Experimentally, NaCrS2 (caswellsilverite, R-3m) has a density of 3.3 g/cm³ (calculated from cell, X-ray).
Q: What does r2SCAN give for NaCrS2 (sodium chromium disulfide) (space group R3m, #160)?
A: The density is 3.19 g/cm³ and the cohesion energy is 3.87 eV per atom.

Task: estimate the HSE06 result for Na2PtH2 (space group I4/mmm) (no spin).
Answer: density 5.59 g/cm³

Task: estimate the r2SCAN+D4 result for HgWTe2 (space group P-6m2, #187).
Answer: density 9.75 g/cm³ and ΔE vs. competing phases 94 meV/atom

Task: estimate the r2SCAN result for Ca2PF (space group P21/c).
Answer: density 2.64 g/cm³, ΔE vs. competing phases 10 meV/atom and cohesion energy 4.53 eV per atom

Task: estimate the r2SCAN+rVV10 result for Bi2ReO6Cl (space group P-3m1).
Answer: density 5.81 g/cm³, ΔE vs. competing phases 284 meV/atom and cohesion energy 4.44 eV per atom

Experiment gives TlInSe2 (I4/mcm) a density of 7.18 g/cm³ (tetragonal, single crystal, 293 K).
Q: What does r2SCAN+rVV10 give for tetragonal thallium indium diselenide (space group I4/mcm, #140)?
A: The density is 7.11 g/cm³ and the cohesion energy is 3.27 eV per atom.

Q: What does r2SCAN give for GdGaAl (space group Pnma, #62)?
A: The density is 6.76 g/cm³, the ΔE vs. competing phases is 17 meV/atom, the cohesion energy is 4.12 eV per atom and the D(E_F) is 0.37 per eV per atom.

Q: What does r2SCAN+rVV10 give for In2Ta3Cl9 (space group C2/m, #12)?
A: The density is 5.24 g/cm³, the ΔE vs. competing phases is -17 meV/atom and the cohesion energy is 4.43 eV per atom.

As measured, SiO2 (P41212) has a density of 2.3 g/cm³ (cristobalite, tetragonal) and a cohesive energy of 6.377 eV per atom (α-cristobalite, 0 K).
Task: estimate the r2SCAN result for α-cristobalite silica (space group P41212, #92).
Answer: density 2.32 g/cm³, ΔE vs. competing phases 7 meV/atom and cohesion energy 6.46 eV per atom

Q: What does r2SCAN give for Ta3GaC2 (space group P63/mmc, #194)?
A: The density is 13.44 g/cm³, the ΔE vs. competing phases is -23 meV/atom, the cohesion energy is 7.63 eV per atom and the D(E_F) is 0.08 per eV per atom.

Experimentally, Al9O3N7 (27R, R-3m) has a density of 3.26 g/cm³ (calculated from lattice parameters).
Q: What does r2SCAN give for Al9O3N7 (space group R3m, #160)?
A: The density is 3.33 g/cm³ and the cohesion energy is 5.85 eV per atom.

Experimentally, LuVO4 (zircon-type, I41/amd) has a density of 6.266 g/cm³ (single crystal, 296 K, X-ray density, single-crystal X-ray diffraction).
Task: estimate the r2SCAN+rVV10 result for scheelite-type lutetium orthovanadate.
Answer: density 7.17 g/cm³, ΔE vs. competing phases -200 meV/atom and cohesion energy 6.77 eV per atom